Calculated properties

| compound | system | theory | remark | result |
|---|---|---|---|---|
| 67.5SnO2-19.9Al2O3-12.6Ga2O3 glass (mol%) | - | r2SCAN+rVV10 | a learned potential made the glass; this method failed its lab check; its conductivities tend to be low | k_AF (T = 600 K) 1.03 W/mK |
| 41.1Al2O3-20.2Ta2O5-38.7ZrO2 glass (mol%) | - | r2SCAN meta-GGA | a learned potential made the glass | static k value 14.438 |
| Ge8S56Se36 glass | - | r2SCAN+rVV10 | a learned potential made the glass | material density 2.99 g/cc |
| amorphous Hf90Ge5Te5 oxide | - | r2SCAN+rVV10 | a learned potential made the glass | electronic dielectric constant 4.46; ε_static 20.1 |
| Si71H19O10 glass (2.207 g/cm3) | - | r2SCAN+rVV10 | a learned potential made the glass | pressure 1.8 GPa |
| Fe39Co31B30 glass | - | r2SCAN meta-GGA | a learned potential made the glass | material density 7.53 g/cc |
| 91.9SiO2-8.1Al2O3 glass (mol%) | - | r2SCAN+rVV10 | a learned potential made the glass; this method failed its lab check; its conductivities tend to be low | k_AF (T = 100 K) 0.465 W/mK; k_AF (T = 150 K) 0.653 W/mK; k_AF (T = 200 K) 0.784 W/mK; k_AF (T = 250 K) 0.878 W/mK; k_AF (T = 400 K) 1.05 W/mK; k_AF (T = 500 K) 1.11 W/mK |
| amorphous N28Ti28Mg23Cu21 | - | r2SCAN meta-GGA | a learned potential made the glass | material density 4.500 g/cc; formation energy per atom -0.757 eV/atom |
| 60.6SnO2-29Ga2O3-10.3ZnO glass (mol%) | - | r2SCAN+rVV10 | a learned potential made the glass | material density 6.06 g/cc |
| Sb53Te26Se21 glass | - | r2SCAN+rVV10 | a learned potential made the glass | electronic dielectric constant 19.2; ε_static 40.8 |
| As29Ge16Si13Te42 glass | - | r2SCAN+rVV10 | a learned potential made the glass | material density 4.83 g/cc |
| amorphous Zr68Si32 | - | r2SCAN meta-GGA | a learned potential made the glass | harmonic heat capacity at 500 K 0.341 J/(g K); harmonic heat capacity at 600 K 0.344 J/(g K) |
| Si0.69La0.25Sr0.06O1.024N0.527 glass | - | r2SCAN meta-GGA | a learned potential made the glass | formation energy per atom -2.480 eV/atom |
| Ge21P6Se65S8 glass | - | r2SCAN+rVV10 | a learned potential made the glass | harmonic heat capacity at 500 K 0.342 J/(g K); harmonic heat capacity at 600 K 0.345 J/(g K) |
| 87HfO2-13Al2O3 glass (mol%) | - | r2SCAN+rVV10 | a learned potential made the glass; this method failed its lab check; its conductivities tend to be low | Allen–Feldman (AF) thermal conductivity at T = 300 K 0.845 W/mK; heat diffusivity at 300 K 0.333 mm²/s |
| amorphous Al3O3N | interstitial Al, mean over sites | HSE06 hybrid DFT | this method missed its lab check in oxides; a learned potential made the glass; only 3 of 6 sites gave a value | vertical transition level (+2 → +1) relative to the valence band maximum 3.59 eV; E_CBM − ε_vert(+2→+1) 0.83 eV |
| Hf0.87Lu0.13O1.156N0.519 glass | - | r2SCAN+rVV10 | a learned potential made the glass | mean Born effective charge (BEC) on hafnium atoms 4.86 e; mean Born effective charge (BEC) on lutetium atoms 3.84 e; mean Born effective charge (BEC) on nitrogen atoms -3.23 e; mean Born effective charge (BEC) on oxygen atoms -2.63 e |
| amorphous Ge27Sb22Te51 | - | r2SCAN+rVV10 | a learned potential made the glass | material density 5.696 g/cc; E 25.104 GPa; mean coordination 2.900; average bond distance 2.792 Å; formation energy per atom 0.048 eV/atom |
| Si42.86N57.14 glass | Se atom occupying a N site, mean over defect sites, Fermi level at the valence band maximum, relative to trigonal Se and gas-phase N2 molecules | r2SCAN meta-GGA | the same calculation in HSE06 failed its lab check in oxides; a learned potential made the glass; a lower structure may be missing | formation energy for q = +2 3.19 eV; formation energy for q = +1 2.88 eV; formation energy for q = 0 4.56 eV; formation energy for q = -1 6.41 eV |
| Si40N40O20 glass | S atom occupying an O site | HSE06 hybrid DFT | this method failed its lab check in oxides; a learned potential made the glass; often metastable | standard deviation of the thermodynamic transition level ε(+2/+1) with respect to the VBM, over sites 0.61 eV; standard deviation of the thermodynamic transition level ε(+2/0) with respect to the VBM, over sites 0.36 eV |
| 71SnO2-29MgO glass (mol%) | - | r2SCAN+rVV10 | a learned potential made the glass; this method failed its lab check; its conductivities tend to be low | Allen–Feldman (AF) thermal conductivity at T = 300 K 0.850 W/mK; heat diffusivity at 300 K 0.338 mm²/s |
| amorphous Al64Zn36 oxide | - | r2SCAN+rVV10 | a learned potential made the glass; this method failed its lab check; its conductivities tend to be low | k_AF (T = 100 K) 0.456 W/mK; k_AF (T = 150 K) 0.663 W/mK; k_AF (T = 200 K) 0.815 W/mK; k_AF (T = 250 K) 0.925 W/mK; k_AF (T = 400 K) 1.11 W/mK; k_AF (T = 500 K) 1.17 W/mK |
| 53HfO2-25TiO2-22SiO2 glass (mol%) | - | r2SCAN meta-GGA | a learned potential made the glass | static k value 17.164 |
| Sb28Se72 glass | - | r2SCAN+rVV10 | a learned potential made the glass; its conductivities tend to be high | Cahill–Pohl κ_min at 300 K 0.26 W/mK; Cahill-Pohl minimum thermal conductivity at high temperature 0.26 W/mK; longitudinal elastic wave speed 2.22 km/s; transverse sound speed c_T 1.18 km/s |
| amorphous Zr66Ta34 | - | r2SCAN meta-GGA | a learned potential made the glass; some cells are partly ordered; not converged | Seebeck coefficient S at 300 K 3.3 μV K⁻¹ |
| 44.9Ta2O5-24.6HfO2-15.9GeO2-14.5SiO2 glass (mol%) | - | r2SCAN+rVV10 | a learned potential made the glass; this method failed its lab check; its conductivities tend to be low | Allen–Feldman (AF) thermal conductivity at T = 300 K 0.627 W/mK; heat diffusivity at 300 K 0.295 mm²/s |
| 33.3Ta2O5-66.7TiO2 glass (mol%) | - | r2SCAN+rVV10 | a learned potential made the glass; this method failed its lab check; its conductivities tend to be low | Allen–Feldman (AF) thermal conductivity at T = 300 K 0.840 W/mK; heat diffusivity at 300 K 0.345 mm²/s |
| 81.6ZrO2-11.7La2O3-6.7TiO2 glass (mol%) | - | r2SCAN+rVV10 | a learned potential made the glass; this method failed its lab check; its conductivities tend to be low | k_AF (T = 600 K) 1.04 W/mK |
| Si31As19Se37Te13 glass | - | r2SCAN+rVV10 | a learned potential made the glass | harmonic heat capacity at 100 K 0.210 J/(g K); harmonic heat capacity at 150 K 0.261 J/(g K); harmonic heat capacity at 200 K 0.294 J/(g K); harmonic heat capacity at 250 K 0.314 J/(g K); harmonic heat capacity at 300 K 0.326 J/(g K); harmonic heat capacity at 400 K 0.341 J/(g K) |
| amorphous AlN | interstitial C, mean over sites, Fermi level at the valence band's top, against graphite | r2SCAN meta-GGA | the same calculation in HSE06 failed its lab check in oxides; a learned potential made the glass | formation energy for q = -3 9.86 eV |
| 41.7Al2O3-33.1HfO2-15.7Sc2O3-9.4SiO2 glass (mol%) | - | r2SCAN with HSE06's shift | a learned potential made the glass | calculated Tauc optical gap 5.821 eV; refractive index at 633 nm 1.855 |
| 65.8In2O3-29.1SnO2-5.1Ga2O3 glass (mol%) | - | r2SCAN with HSE06's shift | a learned potential made the glass | refractive index at 633 nm 2.132 |